Calculated properties

With DFT (r2SCAN), we obtain for Sr4IrSn8 (Pmm2) a heat of formation of -0.48 eV atom⁻¹.